reaction MoF6(g) + 3 chd(g) → Mo(s) + 3 C6H6(g) + 6 HF(g), chd: 1,3-cyclohexadiene by RPBE//rev-vdW-DF2 (remark: this method missed its lab check, putting depositions too far uphill) => ZPE-uncorrected reaction energy (electronic energies only) 0.35 eV, reaction free energy at 200 °C with each gas at 1 bar -3.06 eV, reaction free energy at 300 °C with each gas at 1 bar -3.72 eV, reaction free energy at 400 °C with each gas at 1 bar -4.39 eV
reaction Ru(EtCp)2(g) + 4 chd(g) → Ru(s) + 19/3 C6H6(g) + 6 H2(g), chd: 1,3-cyclohexadiene by optB88-vdW//rev-vdW-DF2 (remark: this method missed its lab check, putting depositions too far uphill) => ZPE-uncorrected reaction energy (electronic energies only) -0.36 eV, reaction free energy at 200 °C with each gas at 1 bar -5.84 eV, reaction free energy at 300 °C with each gas at 1 bar -6.72 eV, reaction free energy at 400 °C with each gas at 1 bar -7.62 eV
reaction Rh(acac)(cod)(g) + 1/18 (CH3)3CNH2(g) → Rh(s) + 25/18 CH3CCH(g) + CH2CO(g) + 3 C2H4(g) + 1/18 HCN(g) + CO(g), acac: acetylacetonate, cod: 1,5-cyclooctadiene by r²SCAN+rVV10//rev-vdW-DF2 (remark: this method missed its lab check, putting depositions too far uphill) => ZPE-uncorrected reaction energy (electronic energies only) 7.46 eV, reaction free energy at 200 °C with each gas at 1 bar 2.29 eV, reaction free energy at 300 °C with each gas at 1 bar 1.33 eV, reaction free energy at 400 °C with each gas at 1 bar 0.38 eV